Calculated properties

Crystal & Symmetry & Case & Functional & Remark & Result \\
\hline
HNSr & I4mm & - & PET-MAD-S 1.6+D3(BJ) (machine-learned potential) & without LO-TO splitting & top zone-centre optical mode 3289 cm⁻¹ \\
NbTi(110) surface & I4/mmm & 14.7 Å thin film & hybrid DFT (HSE06) & - & electronic density of states near the Fermi level (within about 0.2 eV) 1.183 states/eV per atom \\
AlCo$_2$NiPt$_2$ & - & thin (010)-oriented layer, thickness ≈ 7 Å, indices referred to the ordered cell, Fe substituted for the outermost Al & HISS & - & computed band gap E$_g$ 0.00 eV \\
ordered CaMg$_{0.5}$Zn$_{1.5}$ & P6$_3$/mmc & Zn$_\text{Ca}^{0}$, relative to the pure elements, supercell of 36 atoms & DFT (LDA) & doubtful: it includes the strain energy of another functional's geometry & defect formation enthalpy ΔH$_f$ 0.83 eV \\
wolframite-type MoNiO$_4$ & - & Te$_\text{Mo}$, 1 in every 4 substituted & DFT (PBEsol) & not the ground state & total spin magnetic moment of the cell 8 μ_B; largest local spin magnetic moment μ$_{spin}$ 1.506 μ_B \\
Ag$_2$Br$_2$Cl$_3$Cs$_3$(100) surface & I4/mmm & 10.2 Å thin film & hybrid DFT (HSE06) & - & computed band gap E$_g$ 3.48 eV \\
Ag$_6$AlCu$_3$In$_2$ & C2/m & - & DFT (PBEsol) & - & electronic density of states near the Fermi level (within about 0.4 eV) 0.303 states/eV per atom; Γ-point frequency of the computational cell's topmost phonon branch 256.5 cm⁻¹; E$_{mix}$ (ref. Ag$_2$CuAl and Ag$_2$CuIn, both P4/mmm) 4.778 meV/atom \\
SnTe3 & P4/mmm & (110) surface, 15.7 Å film & r2SCAN+rVV10 & doubtful: it includes the strain energy of another functional's geometry & surface energy per unit area 0.30 J/m2 \\